wurtzite AlN in P63mc, As on N's site, charge +2, spin 1, about Cs symmetry, nucleus: Al with 3 N at 1.84 to 1.86 Å and 1 As at 2.31 Å, 2.31 Å from the atom with the most spin by DD-PBE0 on HSE06 geometries -> ²⁷Al quadrupolar coupling constant 11.4 MHz, net unpaired spin inside the atomic Voronoi polyhedron 0.021 electrons
theta-Al2O3 in C2/m, vacancy of O, charge +1, spin 1/2, on the O site with 3 Al at a mean 1.83 Å, about Cs symmetry, nucleus: Al with 3 O at 1.74 to 1.77 Å, with the most spin by PBEsol on HSE06 geometries (remark: this charge is never the stable one) -> ²⁷Al quadrupolar coupling constant 10.9 MHz, net unpaired spin inside the atomic Voronoi polyhedron 0.397 electrons